| Compound | Symmetry | System | Theory | Remark | Density of states within about 0.4 eV of the Fermi level [states/eV per atom] |
|---|---|---|---|---|---|
| hexagonal NbS2Se2W | P-6m2 | P-for-S substitution (PS), 25% P-doped | PBE+D3(BJ) | - | 0.377 |
| Au3CuSn4 | P2/m | Ga substituting for Au (site 1 of 3), 16.7% Ga | BLYP | doubtful: the k-mesh, or the interpolation on it, may be too coarse | 0.383 |
| rhombohedral B2CTh | R-3m | N-for-B substitution (NB), 1/12 substitution | r2SCAN+D3(BJ) | - | 0.280 |
| AlVC2 | P3m1 | neutral Al-on-V antisite (5-fold site), 32-atom cell | GGA-PBE | - | 0.172 |